Simulation summary

Task: estimate the r2SCAN+rVV10 result for an unsupported 4-cation-layer (010) slab cleaved from ferroelectric o-ZrO2 (Pca21) (polar axis c, in-plane lattice relaxed, with areas as cut, bare) (remark: not checked against measurements).
Answer: lower principal in-plane strain from the bulk's lattice (positive if tensile) -0.98 %, higher principal in-plane strain from the bulk's lattice (positive if tensile) 1.96 % and energy gained by relaxing the in-plane lattice 11.9 meV per cation

Q: What does r2SCAN+rVV10 give for a free-standing cubic (P-43m) HfO2(111) slab with 5 cation layers (in-plane lattice relaxed, with areas as cut, bare, held to its symmetry) (remark: not checked against measurements; keeps its phase only while its symmetry is held)?
A: The lower principal in-plane strain from the bulk's lattice (positive if tensile) is -3.18 %, the higher principal in-plane strain from the bulk's lattice (positive if tensile) is -3.18 % and the energy gained by relaxing the in-plane lattice is 49.3 meV per cation.